Crystal  Space group  Case  Theory  Remark  Nearest-neighbour Te–C distance, charge state +1 [Å]  Displacement of Te from the lattice site in charge state +1 [Å]  Nearest-neighbour Te–C distance, charge state 0 [Å]  Displacement of Te from the lattice site in charge state 0 [Å]  Nearest-neighbour Te–C distance, charge state -1 [Å]  Displacement of Te from the lattice site in charge state -1 [Å]
C  Fd-3m  Te on C's site  DD-RSH-CAM  this charge state isn't settled  1.89  0.13  1.91  0.22  1.98  0.58